Computed values

r2SCAN+D3(BJ) gives the (001) face of RhAsS (space group P2_13, no. 198) (14.4 Å film) a CBM depth below vacuum of 4.75 eV.
TASK predicts that the (0001) surface of Na2Li2PbSb2 (space group R-3m) (8.4 Å film) has a CBM depth below vacuum of 0.56 eV.
r²SCAN gives the (11-20) face of Ga4AlP3As2 (space group R3m, no. 160) (3.9 Å film) a CBM depth below vacuum of 3.63 eV.
GGA-PBEsol predicts that the (100) face of MgAg2GeSe4 (space group I-4, no. 82) (14.8 Å film) has a CBM depth below vacuum of 5.09 eV.
r2SCAN+rVV10 gives the (110) surface of Pb4SSe2Te (space group P4/mmm) (6.2 Å film) a CBM depth below vacuum of 3.02 eV.
r²SCAN gives the (010) surface of In4AlP2Sb3 (space group Imm2) (6.6 Å film) a CBM depth below vacuum of 4.56 eV.
GGA-PBEsol gives the (010) face of MgHg2Te3 (space group Cc, no. 9) (6.9 Å film) a CBM depth below vacuum of 3.85 eV.
HLE16 predicts that a (001) thin film of LaBiO4 (about 10 Å thick (on the ordered crystal's own axes)) has a CBM depth below vacuum of 6.61 eV.